Task: estimate the r2SCAN+D3(BJ) result for In_{Sn} in 1T-stannic selenide (P-3m1) (1 in 9) (remark: doubtful: it includes the strain energy of another functional's geometry).
Answer: substitutional energy 0.40 eV

Q: What does MACE-MPA-0 (machine-learned potential) give for S_{Cl} in Cs2ClBr (P4/mmm) (1 in 8)?
A: The substitutional energy is 3.07 eV.

Task: estimate the PET-OMat-S+D3(BJ) (machine-learned potential) result for V substituting for Mo in WMoS4 (P-3m1) (1 in 8).
Answer: substitutional energy -0.06 eV

Task: estimate the optB88-vdW result for Hf_{Ti} in MoTi (Pm-3m) (1 in 16) (remark: doubtful: it includes the strain energy of another functional's geometry).
Answer: substitutional energy 0.28 eV